C₁₉H₁₁Br₂NO (space group #2) | r2SCAN+rVV10 | Vzz at the O nucleus: -16.6 ×10²¹ V/m² | ηQ(O): 0.12 | unsigned quadrupole coupling constant (QCC) of O: 10.3 MHz | position of the highest-frequency peak in the oxygen NQR spectrum: 3.08 MHz | Vzz at the N nucleus: -7.51 ×10²¹ V/m² | ηQ(N): 0.08
La₃Al₂O₇ (space group #139) | r2SCAN | Vzz at the Al nucleus: 0.56 ×10²¹ V/m² | ηQ(Al): 0.00 | unsigned quadrupole coupling constant (QCC) of Al: 1.97 MHz | position of the highest-frequency peak in the aluminum NQR spectrum: 0.591 MHz
(NH₄)₂SrFe(CN)₆ (space group #14) | r2SCAN+rVV10 | Vzz at the Sr nucleus: 1.45 ×10²¹ V/m² | ηQ(Sr): 0.63 | unsigned quadrupole coupling constant (QCC) of Sr: 10.7 MHz | position of the highest-frequency peak in the strontium NQR spectrum: 1.73 MHz | Vzz at the Fe nucleus: 0.32 ×10²¹ V/m² | ηQ(Fe): 0.95
PdAuSn₆ (space group #12) | r2SCAN | Vzz at the Pd nucleus: 1.83 ×10²¹ V/m² | ηQ(Pd): 0.28 | unsigned quadrupole coupling constant (QCC) of Pd: 29.3 MHz | position of the highest-frequency peak in the palladium NQR spectrum: 8.66 MHz
WMoSe₂S₂ (space group #187) | r2SCAN+rVV10 | Vzz at the W nucleus: -15.1 ×10²¹ V/m² | ηQ(W): 0.00 | Vzz at the Mo nucleus: -8.47 ×10²¹ V/m² | ηQ(Mo): 0.00 | unsigned quadrupole coupling constant (QCC) of Mo: 4.50 MHz | position of the highest-frequency peak in the molybdenum NQR spectrum: 1.35 MHz
MnSbTe (space group #14) | r2SCAN+rVV10 | Vzz at the Mn nucleus: 0.80 ×10²¹ V/m² | ηQ(Mn): 0.43 | unsigned quadrupole coupling constant (QCC) of Mn: 6.37 MHz | position of the highest-frequency peak in the manganese NQR spectrum: 1.85 MHz | Vzz at the Sb nucleus: 40.8 ×10²¹ V/m² | ηQ(Sb): 0.17
ScTi₅Pd₆ (space group #71) | r2SCAN | Vzz at the Sc nucleus: 0.41 ×10²¹ V/m² | ηQ(Sc): 0.11 | unsigned quadrupole coupling constant (QCC) of Sc: 2.20 MHz | position of the highest-frequency peak in the scandium NQR spectrum: 0.472 MHz
Ni₄RuPt₃ (space group #12) | r2SCAN | Vzz at the Ru nucleus: 2.34 ×10²¹ V/m² | ηQ(Ru): 0.24 | unsigned quadrupole coupling constant (QCC) of Ru: 26.0 MHz | position of the highest-frequency peak in the ruthenium NQR spectrum: 7.70 MHz